First-principles data

compound	system	functional	remark	result
zinc blende SiC	Fe-on-Si substitution, neutral, defect concentration 1 × 10²⁰ cm⁻³	PBEsol (partly with r2SCAN force constants) + T-matrix and Boltzmann transport	the same calculation in r2SCAN missed its lab check; from a small supercell, whose images affect the defect strongly	mean defect scattering rate of 2 THz phonons 0.13 ns⁻¹; mean defect scattering rate of 3 THz phonons 0.79 ns⁻¹; mean defect scattering rate of 4 THz phonons 3.6 ns⁻¹; mean defect scattering rate of 6 THz phonons 100 ns⁻¹; mean defect scattering rate of 8 THz phonons 110 ns⁻¹; mean defect scattering rate of 12 THz phonons 70 ns⁻¹
monoclinic Ga2O3	vacant O lattice site, 1×10²⁰ cm⁻³ of +2 charged defects on 4-coordinated O sites, excluding scattering by free electrons and holes	r2SCAN + T-matrix and Boltzmann transport	this method missed its lab check on dopants that give free carriers; the defect's scattering is probably a little low; the longest shear waves are probably too slow; a lower structure may have been missed; this charge state may not be the stable one	mean defect scattering rate of 1 THz phonons 0.60 ns⁻¹